{"compound": "TaNbN", "space_group": "P-3m1", "system": "neutral N vacancy (next to 6 Ta), 24-atom cell", "method": "r2SCAN+D3(BJ)", "electronic DOS in a window of about ±0.4 eV centered on the Fermi energy [states/eV per atom]": 0.505}
{"compound": "monoclinic AtCl5La2", "space_group": "Pm", "system": "neutral Cl monovacancy (V_Cl) (site 5 of 5), 32-atom supercell", "method": "r2SCAN meta-GGA", "mean outward relaxation of the nearest neighbours around the defect [Å]": -0.008, "max. displacement of host atoms [Å]": 0.217}